Simulation summary

r2SCAN on HSE06 geometries predicts that a substitutional vanadium impurity at the silicon site complexed with a silicon-on-carbon antisite in 4H-SiC (#186) (4H polytype, charge -1, spin 1, on the quasi-cubic site of C and the quasi-cubic site of Si, about C3v symmetry, nucleus: Si with 3 C at 1.88 to 1.89 Å and 1 Si at 2.17 Å, 3.78 Å from the atom with the most spin, mean of 3 alike) has a net spin on the atom (in its Voronoi cell) of 0.011 electrons. DD-PBE0 on HSE06 geometries gives the zirconium-titanium pair (Zr(Hf)–Ti(Hf)) in polar orthorhombic HfO2 (#29) (charge -1, spin 1/2, about C1 symmetry, nucleus: Hf with 7 O at 2.05 to 2.29 Å, 3.37 Å from the atom with the most spin) (remark: the electron may be partly the host's own) a net spin on the atom (in its Voronoi cell) of 0.002 electrons. DFT-HSE06 gives the antimony-platinum pair (Sb(Si)–Pt(Si)) in diamond cubic Si (#227) (charge 0, spin 1/2, about Cs symmetry, nucleus: Si with 4 Si at 2.35 to 2.37 Å, 5.94 Å from the atom with the most spin, mean of 2 alike) a net spin on the atom (in its Voronoi cell) of 0.022 electrons, a net s spin on the atom (in its PAW sphere) of 0.002 electrons, a net p spin on the atom (in its PAW sphere) of 0.008 electrons and a net d spin on the atom (in its PAW sphere) of 0.001 electrons.